DFT results

With DFT-r2SCAN, we obtain for calcium platinum zinc silicide (Ca2Pt3ZnSi4) [P-4m2, #115] a Zn quadrupolar coupling constant C_Q (absolute value) of 4.46 MHz and a Zn NQR frequency ν_NQR (highest line) of 1.34 MHz.
Calculations on GaSi2HS [R3m] with r2SCAN+rVV10 yield a H quadrupolar coupling constant C_Q (absolute value) of 0.095 MHz, a H NQR frequency ν_NQR (highest line) of 0.072 MHz, an electric field gradient V_zz at S of -9.12 ×10²¹ V/m², an asymmetry parameter η of the S EFG tensor of 0.00, a S quadrupolar coupling constant C_Q (absolute value) of 15.3 MHz and a S NQR frequency ν_NQR (highest line) of 7.65 MHz.
With r2SCAN+rVV10, we obtain for rubidium manganese phosphide (RbMnP) [P4/nmm, #129] a Mn quadrupolar coupling constant C_Q (absolute value) of 23.9 MHz, a Mn NQR frequency ν_NQR (highest line) of 7.16 MHz, an electric field gradient V_zz at P of -0.084 ×10²¹ V/m² and an asymmetry parameter η of the P EFG tensor of 0.00.
With DFT-r2SCAN, we obtain for zinc gallium aluminum selenide (Zn3GaAlSe6) [R3, #146] a Ga quadrupolar coupling constant C_Q (absolute value) of 5.94 MHz, a Ga NQR frequency ν_NQR (highest line) of 2.97 MHz, an electric field gradient V_zz at Al of 0.159 ×10²¹ V/m², an asymmetry parameter η of the Al EFG tensor of 0.00, an Al quadrupolar coupling constant C_Q (absolute value) of 0.565 MHz and an Al NQR frequency ν_NQR (highest line) of 0.170 MHz.
With DFT-r2SCAN, we obtain for cobalt aluminum germanide (Co6AlGe) [P4/mmm, #123] a Ge quadrupolar coupling constant C_Q (absolute value) of 3.29 MHz and a Ge NQR frequency ν_NQR (highest line) of 0.549 MHz.
Calculations on terbium nickel germanide (TbNi2Ge2) [I4/mmm, #139] with DFT-r2SCAN yield a Ge quadrupolar coupling constant C_Q (absolute value) of 37.2 MHz and a Ge NQR frequency ν_NQR (highest line) of 6.20 MHz.
Calculations on Cu3TaNbO8 [P1] with r2SCAN+U yield a Nb quadrupolar coupling constant C_Q (absolute value) of 58.2 MHz and a Nb NQR frequency ν_NQR (highest line) of 9.45 MHz.
With r2SCAN+rVV10, we obtain for C11H8IN3O [P-1, #2] an I quadrupolar coupling constant C_Q (absolute value) of 1788 MHz and an I NQR frequency ν_NQR (highest line) of 536 MHz.
With DFT-r2SCAN, we obtain for ScHf3Zr2N6 [C2/m] a Zr quadrupolar coupling constant C_Q (absolute value) of 3.14 MHz and a Zr NQR frequency ν_NQR (highest line) of 0.919 MHz.
With DFT-r2SCAN, we obtain for Tb3ONSe2 [C2/m, #12] a N quadrupolar coupling constant C_Q (absolute value) of 0.858 MHz and a N NQR frequency ν_NQR (highest line) of 0.679 MHz.
Calculations on intermetallic HfTaCo2 [Cmcm, #63] with DFT-r2SCAN yield a Ta quadrupolar coupling constant C_Q (absolute value) of 327 MHz, a Ta NQR frequency ν_NQR (highest line) of 66.9 MHz, an electric field gradient V_zz at Co of -1.06 ×10²¹ V/m², an asymmetry parameter η of the Co EFG tensor of 0.83, a Co quadrupolar coupling constant C_Q (absolute value) of 10.8 MHz and a Co NQR frequency ν_NQR (highest line) of 2.14 MHz.
Calculations on hafnium titanium gold nitride (HfTi2AuN) [P4/mmm, #123] with DFT-r2SCAN yield a Ti quadrupolar coupling constant C_Q (absolute value) of 45.8 MHz, a Ti NQR frequency ν_NQR (highest line) of 9.81 MHz, an electric field gradient V_zz at N of 0.67 ×10²¹ V/m², an asymmetry parameter η of the N EFG tensor of 0.00, a N quadrupolar coupling constant C_Q (absolute value) of 0.334 MHz and a N NQR frequency ν_NQR (highest line) of 0.250 MHz.
With r2SCAN+U, we obtain for strontium tantalum vanadium oxide (Sr2TaVO6) [P2_1/c, #14] a Ta quadrupolar coupling constant C_Q (absolute value) of 911 MHz, a Ta NQR frequency ν_NQR (highest line) of 187 MHz, an electric field gradient V_zz at V of -9.09 ×10²¹ V/m², an asymmetry parameter η of the V EFG tensor of 0.15, a V quadrupolar coupling constant C_Q (absolute value) of 11.4 MHz and a V NQR frequency ν_NQR (highest line) of 2.44 MHz.
With r2SCAN+U, we obtain for GeVO(PO4) [P-1, #2] a V quadrupolar coupling constant C_Q (absolute value) of 7.46 MHz, a V NQR frequency ν_NQR (highest line) of 1.59 MHz, an electric field gradient V_zz at P of -1.63 ×10²¹ V/m² and an asymmetry parameter η of the P EFG tensor of 0.77.
With r2SCAN+rVV10, we obtain for CsLuCuSe3 [P21/m] a Lu quadrupolar coupling constant C_Q (absolute value) of 373 MHz, a Lu NQR frequency ν_NQR (highest line) of 79.9 MHz, an electric field gradient V_zz at Cu of -5.22 ×10²¹ V/m², an asymmetry parameter η of the Cu EFG tensor of 0.41, a Cu quadrupolar coupling constant C_Q (absolute value) of 27.8 MHz and a Cu NQR frequency ν_NQR (highest line) of 14.3 MHz.
With r2SCAN+U+rVV10, we obtain for MnCl2·2H2O [C2/m, #12] an O quadrupolar coupling constant C_Q (absolute value) of 9.78 MHz, an O NQR frequency ν_NQR (highest line) of 2.76 MHz, an electric field gradient V_zz at H of 3.79 ×10²¹ V/m², an asymmetry parameter η of the H EFG tensor of 0.14, a H quadrupolar coupling constant C_Q (absolute value) of 0.262 MHz and a H NQR frequency ν_NQR (highest line) of 0.206 MHz.